Simulation summary

Si, substitutional Au next to substitutional N (Au$_{Si}$–N$_{Si}$), charge 0, spin 1, about C3v symmetry, nucleus: Au with 3 Si at 2.41 Å, part of the defect and with the most spin by PBEsol on HSE06 geometries (remark: transition-metal guests' couplings missed their lab check; the ground state is unsure; the orbital term is left out, and may be large) → ¹⁹⁷Au Fermi contact term a$_{iso}$ -19.6 MHz, b(¹⁹⁷Au) (A$_∥$ = A$_{iso}$ + 2b) -8.85 MHz
β-Si$_3$N$_4$, interstitial Au (Au$_{i}$), charge -2, spin 1/2, about Cs symmetry, nucleus: Au with 4 Si at 2.54 to 2.68 Å and 7 N at 2.65 to 2.88 Å, part of the defect, 2.68 Å from the atom with the most spin by r2SCAN on HSE06 geometries (remark: transition-metal guests' couplings missed their lab check; this charge is never the stable one) → ¹⁹⁷Au Fermi contact term a$_{iso}$ 246 MHz, b(¹⁹⁷Au) (A$_∥$ = A$_{iso}$ + 2b) 2.46 MHz